compound  symmetry  method  spin moment of Cr [μB]  experiment
ClCrO  Pmmn  rVV10  2.35  -
Cr  Im-3m  SCAN  2.30  ordered moment 0.62 μB (bcc, for Cr, spin-density-wave state)
Cr5B3  I4/mcm  LDA  0.00  -
CrO₆Sc₃  R3̄  vdW-DF3-opt2  2.37  -